Q: What does r2SCAN meta-GGA give for the Si adatom on Y-terminated CrB-type YSi(010) (ideal cut, lowest-energy termination) (remark: not checked against measurements; this ideal face wouldn't be stable in equilibrium)?
A: The Vineyard pre-exponential factor of the jump rate across [001] is 61 THz and the magnitude of the imaginary mode frequency at the saddle point for the hop across [001] is 4.6 THz.

Q: What does r2SCAN meta-GGA give for the surface monovacancy on the (10-12) facet of hcp ruthenium (ideal surface with the energetically preferred termination) (remark: not checked against measurements; uses lower magnetic states in which it wasn't relaxed)?
A: The harmonic TST attempt frequency for the [010] hop is 3.6 THz and the size of the imaginary frequency along the reaction coordinate at the transition state, migration along [010] is 2.5 THz.